Simulation summary

We ran r²SCAN+rVV10 on BaSrMgBi2 (Cmc21) and found that its root-mean-square displacement of Ba along one axis at 0 K is 0.045 Å, its root-mean-square displacement of Sr along one axis at 0 K is 0.046 Å, its root-mean-square displacement of Mg along one axis at 0 K is 0.063 Å and its root-mean-square displacement of Bi along one axis at 0 K is 0.037 Å.

We ran r²SCAN on Ba2CuAs2O8 (C2/m) and found that its root-mean-square displacement of Ba along one axis at 0 K is 0.039 Å, its root-mean-square displacement of Cu along one axis at 0 K is 0.042 Å, its root-mean-square displacement of As along one axis at 0 K is 0.038 Å and its root-mean-square displacement of O along one axis at 0 K is 0.064 Å.

When MnGa2 (P4/mmm) is calculated with r²SCAN, the root-mean-square displacement of Mn along one axis at 0 K is 0.039 Å and the root-mean-square displacement of Ga along one axis at 0 K is 0.045 Å.

When Ac2SiI2 (R-3m) is calculated with r²SCAN+rVV10, the root-mean-square displacement of Ac along one axis at 0 K is 0.034 Å, the root-mean-square displacement of Si along one axis at 0 K is 0.055 Å and the root-mean-square displacement of I along one axis at 0 K is 0.046 Å.

We ran r²SCAN+rVV10 on GaSiTe3 (P-31m) and found that its root-mean-square displacement of Ga along one axis at 0 K is 0.053 Å, its root-mean-square displacement of Si along one axis at 0 K is 0.052 Å and its root-mean-square displacement of Te along one axis at 0 K is 0.042 Å.

When BaAs2O6 (P6_3/mcm) is calculated with r²SCAN, the root-mean-square displacement of Ba along one axis at 0 K is 0.036 Å, the root-mean-square displacement of As along one axis at 0 K is 0.033 Å and the root-mean-square displacement of O along one axis at 0 K is 0.053 Å.

When Ca2BiO6As (Cmc2_1) is calculated with r²SCAN, the root-mean-square displacement of Ca along one axis at 0 K is 0.050 Å, the root-mean-square displacement of Bi along one axis at 0 K is 0.031 Å, the root-mean-square displacement of As along one axis at 0 K is 0.037 Å and the root-mean-square displacement of O along one axis at 0 K is 0.061 Å.

We ran r²SCAN+rVV10 on Ag2SnCl6 (R-3) and found that its root-mean-square displacement of Ag along one axis at 0 K is 0.060 Å, its root-mean-square displacement of Sn along one axis at 0 K is 0.041 Å and its root-mean-square displacement of Cl along one axis at 0 K is 0.061 Å.

We ran r²SCAN+U on Ir2FeSr6O12 (C2/m) and found that its root-mean-square displacement of Sr along one axis at 0 K is 0.040 Å, its root-mean-square displacement of Fe along one axis at 0 K is 0.038 Å, its root-mean-square displacement of Ir along one axis at 0 K is 0.025 Å and its root-mean-square displacement of O along one axis at 0 K is 0.061 Å.

We ran r²SCAN+U on Bi2FeSnO6 (P21/c) and found that its root-mean-square displacement of Bi along one axis at 0 K is 0.033 Å, its root-mean-square displacement of Fe along one axis at 0 K is 0.043 Å, its root-mean-square displacement of Sn along one axis at 0 K is 0.031 Å and its root-mean-square displacement of O along one axis at 0 K is 0.060 Å.

We ran r²SCAN on Tb3Au3Sb4 (I-43d) and found that its root-mean-square displacement of Tb along one axis at 0 K is 0.037 Å, its root-mean-square displacement of Au along one axis at 0 K is 0.035 Å and its root-mean-square displacement of Sb along one axis at 0 K is 0.036 Å.

We ran r²SCAN+rVV10 on CdMgSe2 (R3m) and found that its root-mean-square displacement of Mg along one axis at 0 K is 0.061 Å, its root-mean-square displacement of Cd along one axis at 0 K is 0.048 Å and its root-mean-square displacement of Se along one axis at 0 K is 0.046 Å.

When Mg4Te3Se (P-4m2) is calculated with r²SCAN+rVV10, the root-mean-square displacement of Mg along one axis at 0 K is 0.063 Å, the root-mean-square displacement of Te along one axis at 0 K is 0.044 Å and the root-mean-square displacement of Se along one axis at 0 K is 0.047 Å.

When beta-CaB4O7 is calculated with r²SCAN, the root-mean-square displacement of Ca along one axis at 0 K is 0.053 Å, the root-mean-square displacement of B along one axis at 0 K is 0.048 Å and the root-mean-square displacement of O along one axis at 0 K is 0.048 Å.

When CsLi2O3H3 (P2_1/m) is calculated with r²SCAN, the root-mean-square displacement of Cs along one axis at 0 K is 0.047 Å, the root-mean-square displacement of Li along one axis at 0 K is 0.084 Å, the root-mean-square displacement of O along one axis at 0 K is 0.073 Å and the root-mean-square displacement of H along one axis at 0 K is 0.147 Å.

We ran r²SCAN on SrOHI (Pnma) and found that its root-mean-square displacement of Sr along one axis at 0 K is 0.049 Å, its root-mean-square displacement of O along one axis at 0 K is 0.067 Å, its root-mean-square displacement of H along one axis at 0 K is 0.160 Å and its root-mean-square displacement of I along one axis at 0 K is 0.048 Å.

When ZrCa2S4 (Pbam) is calculated with r²SCAN, the root-mean-square displacement of Ca along one axis at 0 K is 0.055 Å, the root-mean-square displacement of Zr along one axis at 0 K is 0.043 Å and the root-mean-square displacement of S along one axis at 0 K is 0.052 Å.

When Mg5SrP4 (P-3m1) is calculated with r²SCAN, the root-mean-square displacement of Sr along one axis at 0 K is 0.042 Å, the root-mean-square displacement of Mg along one axis at 0 K is 0.060 Å and the root-mean-square displacement of P along one axis at 0 K is 0.051 Å.

When FeTe (Cmme) is calculated with r²SCAN+rVV10, the root-mean-square displacement of Fe along one axis at 0 K is 0.047 Å and the root-mean-square displacement of Te along one axis at 0 K is 0.040 Å.

When Y3MoO6 (R-3) is calculated with r²SCAN+U, the root-mean-square displacement of Y along one axis at 0 K is 0.034 Å, the root-mean-square displacement of Mo along one axis at 0 K is 0.032 Å and the root-mean-square displacement of O along one axis at 0 K is 0.055 Å.

When TiAlO3 (P1) is calculated with r²SCAN+U, the root-mean-square displacement of Al along one axis at 0 K is 0.043 Å, the root-mean-square displacement of Ti along one axis at 0 K is 0.038 Å and the root-mean-square displacement of O along one axis at 0 K is 0.050 Å.

When CuMnHfSe4 (Imma) is calculated with r²SCAN, the root-mean-square displacement of Cu along one axis at 0 K is 0.050 Å, the root-mean-square displacement of Mn along one axis at 0 K is 0.048 Å, the root-mean-square displacement of Hf along one axis at 0 K is 0.037 Å and the root-mean-square displacement of Se along one axis at 0 K is 0.043 Å.

When colquiriite-type NiCaLiF6 is calculated with r²SCAN+U, the root-mean-square displacement of Li along one axis at 0 K is 0.087 Å, the root-mean-square displacement of Ca along one axis at 0 K is 0.049 Å, the root-mean-square displacement of Ni along one axis at 0 K is 0.041 Å and the root-mean-square displacement of F along one axis at 0 K is 0.065 Å.

We ran r²SCAN+rVV10 on vacancy-ordered double perovskite Rb2TeCl6 (Fm-3m) and found that its root-mean-square displacement of Rb along one axis at 0 K is 0.063 Å, its root-mean-square displacement of Te along one axis at 0 K is 0.042 Å and its root-mean-square displacement of Cl along one axis at 0 K is 0.072 Å.